Calculated properties

formula; symmetry; system; method; remark; result; expt.
(Sc, Ta) co-doped monoclinic ZrO₂ (P21/c) with 3.12% Sc and 3.12% Ta on the cation sites; -; cell and ions relaxed to zero stress, single Zr₃₀ScTaO₆₄ SQS cell; LDA; not checked against measurements; average high-frequency dielectric constant ε∞ 5.32; -
gas-phase conversion of RhCl(CO)₂ to Rh(HCOO)(CO)₂ via protonolysis by HCOOH with release of HCl; -; -; PW6B95-D3(BJ)//ωB97X-D3(BJ); the same calculation in ωB97M-V missed its lab check on transition metals' reaction enthalpies; ΔrH(298 K) -29.4 kJ mol⁻¹; -
zincblende Al₀.₆₇Sc₀.₃₃N with 2.08% B cation substitution; -; cell and ions relaxed to zero stress, single Al₃₁Sc₁₆BN₄₈ SQS cell; r2SCAN+rVV10; -; "mean net Bader charge of Al 2.48 e; mean net Bader charge of Sc 1.86 e; mean net Bader charge of B 2.15 e; mean net Bader charge of N -2.27 e"; -
NiAs-type NiBi; P6₃/mmc; -; PBEsol; -; "lattice parameter a 4.107 Å; c-axis length 5.165 Å"; a = 4.07, c = 5.35 Å (NiAs type)
amorphous In-Ga-Zn oxide (In:Ga:Zn = 5:1:6); -; 6 Ga atoms, defect-free, quenched sample 2; r2SCAN with semicore states; "such values missed their lab check; a learned potential made the glass"; "⁷¹Ga C_Q magnitude averaged over all sites 20.0 MHz; mean absolute ⁷¹Ga quadrupolar coupling constant C_Q over the 5 sites coordinated by 4 O atoms 19.1 MHz"; -
In-Zn-O in the amorphous phase (In:Zn at. ratio 1:5); -; "O atom (bonded to 4 Zn; 3.52 Å from the defect) at an O vacancy holding one H (charge +1; as H on metal; the missing O was bonded to 1 In and 3 Zn; nearest metals Zn at 1.9 Å, Zn at 2.0 Å, In at 2.4 Å, Zn at 2.8 Å and Zn at 3.1 Å)"; LAK on r2SCAN geometries; "such values missed their lab check; a learned potential made the glass"; ¹⁷O quadrupole coupling constant (C_Q) -2.69 MHz; -
In-Ga-O in the amorphous phase (In:Ga at. ratio 1:2); -; "O atom (bonded to 1 In and 2 Ga; 2.43 Å from the defect) at interstitial H (charge -1; as a hydroxyl; nearest metals Ga at 2.3 Å, Ga at 2.5 Å, In at 2.7 Å, Ga at 2.9 Å and In at 3.1 Å)"; HSE06 on r2SCAN geometries; "such values missed their lab check; a learned potential made the glass; metals trap two of the electrons, and in HSE06 such forms are almost never as stable as charge +1"; ¹⁷O quadrupole coupling constant (C_Q) 4.96 MHz; -
electron-induced dipolar dissociation of gaseous AsO₂Br into O⁻ and AsOBr⁺; -; -; r2SCAN-D4//ωB97X-D3(BJ); not checked against measurements; thermochemical onset at 0 K 11.83 eV; -
Ti5Si3; P63/mcm; Ag migration by the vacancy mechanism, on Ti's site, paired with a vacancy of Ti; PBEsol on r2SCAN geometries; the same calculation in r2SCAN missed its lab check; Ea for diffusion at constant cv 2.53 eV; -
elementary step CH₃OH* → CH₃* + OH* over the Si termination of C49-TiSi₂(021) indexed with a < c < b; -; -; harmonic transition-state theory on RPBE//rev-vdW-DF2; "a structure isn't fully relaxed; a lower path, on which other bonds change too, may exist"; "log10 of the forward rate constant in s⁻¹ at 200 °C 5.7; log10 of the forward rate constant in s⁻¹ at 300 °C 7.0; log10 of the forward rate constant in s⁻¹ at 400 °C 8.0; base-10 logarithm of the per-site reverse rate constant in s⁻¹ at 300 °C and unit coverages -9.2; log10 γ at 300 °C, γ = reaction probability per gas-surface collision -8.7"; -
homogeneous gas-phase silylation step RhCl(PF₃)₂ + Si₂H₆ → Rh(SiH₃)(PF₃)₂ + SiH₃Cl; -; -; r2SCAN-D4//ωB97X-D3(BJ); "not checked against measurements; a far lower saddle may exist"; enthalpy of the singlet transition state for step 1 of 2 relative to the separated reactants at 298 K -93.1 kJ mol⁻¹; -
amorphous HfO₂ with 6.7 OH per 100 Å² of surface; -; reaction O-H* + MoOF4 → O-MoOF3* + HF, 10 Pa gas pressure, 1.19 nm² cell; transition-state theory on ωB97M-V//r2SCAN+rVV10; "not checked against measurements; one patch of a glass that a learned potential made"; "Arrhenius activation energy for product desorption into the gas phase at 250 °C 0.59 eV; 250 °C desorption rate constant of the gaseous product, as log10(k/s⁻¹) 11.2"; -
the aqueous cleavage of the Si-O bond of Si(OH)3-OSiF3 (a cluster model of SiO2) by H3PO4; -; 3 further explicit waters, etchant at 1 mol/L, associative path; PBE0-D3(BJ)/SMD//B3LYP-D4; this method missed its lab check; "Gibbs free energy of the reactant complex relative to the separated reactants at 25 °C 9.5 kJ mol⁻¹; activation free energy from the separated reactants to the first transition state (Si–O bond formation) at 25 °C 53.4 kJ mol⁻¹; Gibbs free energy of the intermediate (adduct) relative to the separated reactants at 25 °C 31.5 kJ mol⁻¹; free energy of the second transition state (Si–O bond breaking and hydrogen transfer) with respect to the isolated reactants at 25 °C 64.0 kJ mol⁻¹; relative Gibbs energy of the post-reaction complex (25 °C, separated reactants as zero) 15.6 kJ mol⁻¹"; -
N₂ on NH₂/H-terminated Si(100)-(2×1), one of each per dimer, with the NH₂ groups all on one side of the dimer row; -; not dissociated, surface concentration 0.85E14 cm-2; r2SCAN+rVV10; not checked against measurements; binding energy to the surface (negative if bound) -0.10 eV; -
polar orthorhombic (Pca21) HfO₂ with Nb on 3.12% of the cation sites and N on 1.56% of the anion sites; -; cell and ions relaxed to zero stress, single Hf₃₁NbO₆₃N SQS cell; HSE06; -; "tr(ε^S)/3 (static, relative) 21.5; static dielectric tensor component ε11 at fixed strain, with 1 along the long axis a 18.6; low-frequency dielectric constant along [010], clamped cell 23.3; εcc(0) at fixed strain, c being the polar axis 22.5"; -
amorphous Si3N4 with 4.3 NH2 and 4.3 NH per nm²; -; "reaction [C2F3O2]* + Hf(NMe2)4 → NMe2* + [C2F3O2]Hf(NMe2)3 (Hf(NMe2)4 = tetrakis(dimethylamido)hafnium) at a full inhibitor layer of CF3COOH (bound by CF3COOH + NH2* → C2O2F3* + NH3; 3.4 per nm²), less one molecule per cell,, 1.16 nm² cell, gas at 10 Pa"; transition-state theory on rev-vdW-DF2//r2SCAN+rVV10; "not checked against measurements; an unconfirmed saddle; its edge-sharing tetrahedra may be unusually reactive; one patch of a glass that a learned potential made; the slab has a lower form; with estimated vibrations"; log10 of the rate constant from the adsorbed state in s⁻¹ at 250 °C -12.0; -
one Li atom on unsupported perfect graphene; -; -; RPBE on r2SCAN+rVV10 geometries; not checked against measurements; cross-layer diffusion barrier starting at the landing site 7.66 eV; -
the reactant complex of the gas-phase reaction HCl + Si(NH2)3 → H + SiCl(NH2)3; -; "doublet; second reactant: a molecular model of a K centre, which is a threefold Si with an unpaired electron; surface modeled: silicon nitride"; PW6B95-D3(BJ)//ωB97X-D3(BJ); not checked against measurements; ΔH(298 K) relative to separated reactants -29.3 kJ mol⁻¹; -
the gas-phase dissociation Pt(CO) → Pt + CO; -; -; B2GP-PLYP-D3(BJ)//ωB97X-D3(BJ); "not checked against measurements; includes a large, rough spin-orbit shift; a ground state's spin is unsure"; bond dissociation energy (BDE) at 0 K 3.04 eV; -
pristine Cu(110) after an uptake of 2.8 Cl atoms nm⁻²; -; recoil ejection of Cl from the surface, Cl recoil perpendicular to and away from the surface, outermost site, 2 Cl–Cu surface bonds, cell area 0.72 nm², 0 K; r2SCAN; -; "mean length of its Cl-Cu bonds to the surface (before the kick) 2.23 Å; q(Cl) of the kicked atom (Bader partitioning, before recoil) -0.53 e; mean Bader charge on the bonded Cu neighbors before the kick 0.21 e"; -
N dangling bond (backed by three Ga) with added H near the interface of Si3N4 on the polar faces of Al0.25Ga0.75N; -; 1.0 Å from the Si₃N₄/N-face Al₀.₂₅Ga₀.₇₅N(0001̄) interface (interface 2), on the Al₀.₂₅Ga₀.₇₅N side; HSE06; "one site in one model; a lower structure may be missing; not checked against measurements"; "binding energy Eb referenced to an isolated H atom, positive for a bound state, with the defect charge unchanged at 0 4.73 eV; Eb vs. free H atom (EF = EV of Al₀.₂₅Ga₀.₇₅N, positive when bound) 4.73 eV; H binding energy Eb (free-atom reference, positive if bound, EF at Al₀.₂₅Ga₀.₇₅N midgap) 4.46 eV; H binding energy relative to the gas-phase atom (positive when bound, electron chemical potential at the Al₀.₂₅Ga₀.₇₅N CBM) 2.60 eV"; -
amorphous InGaZnO₄ generated with a cooling rate of 3 K/ps; -; "Zn atom (neighbours O at 1.89, 1.98 and 2.00 Å; nearest metal Ga at 2.78 Å; 2.04 Å from the defect) at an O vacancy (charge +1; the missing O was bonded to 1 Ga and 2 Zn; nearest metals Ga at 1.5 Å, Zn at 2.0 Å, Zn at 2.0 Å, Ga at 2.9 Å and Ga at 3.0 Å)"; LAK on r2SCAN geometries; "not checked against measurements; a learned potential made the glass; the isotropic part lacks core polarization; this form is never the stable one in HSE06"; "⁶⁷Zn isotropic hf coupling 70.0 MHz; ⁶⁷Zn hyperfine coupling Axx (smallest-magnitude principal value) 62.0 MHz; principal ⁶⁷Zn hyperfine coupling constant of intermediate magnitude 64.0 MHz; principal ⁶⁷Zn hyperfine coupling constant of largest magnitude 86.0 MHz"; -
dissociative ionization of gaseous CoCl(CO)₃ by electron impact to give CoCl(CO)₂ + CO⁺ + 2 e⁻; -; -; B2GP-PLYP-D3(BJ)//ωB97X-D3(BJ); "not checked against measurements; a ground state's spin is unsure"; thermochemical onset at 0 K 15.11 eV; -
cubic RuSi; Pm3̄m; S bound to the Ru vacancy, S with 6 Si and 2 Ru neighbors, including Ru vacancy formation, chemical potentials from gaseous S₂ for S and the pure element for Ru; r2SCAN+rVV10 on rescaled r2SCAN geometries; not checked against measurements; "solution energy without ZPE correction 4.41 eV; solution energy including r2SCAN zero-point energy 4.44 eV"; -